Task: estimate the DFT (r2SCAN) result for CaEu(CN2)Cl2 in Cm.
Answer: energy above the convex hull 6 meV/atom, cohesive energy per atom 5.20 eV atom⁻¹ and mass density 3.70 g/cc

Q: What does DFT (r2SCAN) give for monoclinic ZnH4C4O4 in C2, #5?
A: The nearest-neighbour bond length d(H–C) is 1.09 Å, the nearest-neighbour bond length d(C–O) is 1.26 Å and the nearest-neighbour bond length d(Zn–O) is 1.95 Å.

Q: What does DFT (r2SCAN) give for tetragonal Sn3Rh4La2As in P-4m2, #115?
A: The As 4p PDOS at EF (states/eV/As atom) is 0.17.

Task: estimate the r2SCAN+rVV10 result for trigonal BiGaRbH in P3m1, #156.
Answer: volume per atom 27 Å3/atom

Q: What does r2SCAN+rVV10 give for orthorhombic In3AsSe2S in Pmn2_1, #31?
A: The energy above the convex hull is 36 meV/atom, the cohesive energy per atom is 3.35 eV atom⁻¹ and the mass density is 5.09 g/cc.

Task: estimate the DFT (r2SCAN) result for monoclinic FeTiScSi2 in C2/m, #12.
Answer: stiffness coefficient c11 241 GPa, stiffness coefficient c12 78.1 GPa, stiffness coefficient c13 45.0 GPa, stiffness coefficient c22 232 GPa, stiffness coefficient c23 64.5 GPa and stiffness coefficient c33 263 GPa

Q: What does r2SCAN+rVV10 give for trigonal Cd5TeS4 in P3m1, #156?
A: The B0 is 57 GPa.

Q: What does DFT (r2SCAN) give for orthorhombic MgYB4 in Pbam, #55?
A: The R at λ = 450 nm is 34 %, the R at λ = 550 nm is 37 %, the R at λ = 633 nm is 41 % and the R at λ = 650 nm is 42 %.

Q: What does DFT (r2SCAN) give for Ca3AuIn2 in P4/mmm?
A: The ΔHf is -0.6 eV atom⁻¹.

Q: What does DFT (r2SCAN) give for tetragonal Ga3PtSr in I4mm, #107?
A: The Bader partial charge averaged over Sr sites is 1.40 e, the Bader partial charge averaged over Pt sites is -1.43 e and the Bader partial charge averaged over Ga sites is 0.01 e.

Q: What does DFT (r2SCAN) give for cubic PbSc3C in Pm-3m, #221?
A: The abs. cross section per particle volume (small sphere in water, 400–700 nm) is 12 μm²/μm³ and the abs. cross section per particle volume (small sphere in water, 700–1350 nm) is 3.2 μm²/μm³.

Task: estimate the r2SCAN+rVV10 result for tetragonal Sn2CdMgAs4 in I-4, #82.
Answer: linear pressure coefficient of Eg 84.0 meV/GPa, calculated band-gap deformation potential dE_g/d ln V -4.74 eV, calculated aV (lowest direct gap) -4.74 eV and inverse volume compressibility 56.5 GPa

Q: What does DFT (r2SCAN) give for tetragonal InPd2Mg2 in P4/mbm, #127?
A: The stiffness coefficient c11 is 133 GPa, the stiffness coefficient c12 is 79.5 GPa, the stiffness coefficient c13 is 77.5 GPa, the stiffness coefficient c33 is 83.6 GPa, the stiffness coefficient c44 is 46.7 GPa and the stiffness coefficient c66 is 25.2 GPa.

Task: estimate the r2SCAN+U result for VO2(R).
Answer: nearest-neighbour bond length d(V–O) 1.88 Å

Task: estimate the DFT (r2SCAN) result for tetragonal ZnAgSrGe2 in I-4m2, #119.
Answer: electric field gradient Vzz at Sr 1.48 ×10²¹ V/m², EFG asymmetry parameter η at the Sr site 0.00, modulus of the strontium nuclear quadrupole coupling e²Qq/h 10.9 MHz, highest ν_NQR(Sr) 1.82 MHz, electric field gradient Vzz at Ag -4.02 ×10²¹ V/m² and EFG asymmetry parameter η at the Ag site 0.00

Q: What does hybrid DFT (HSE06) give for rhombohedral ScNi2BiO6 in R3, #146?
A: The calculated band gap Eg is 2.4 eV.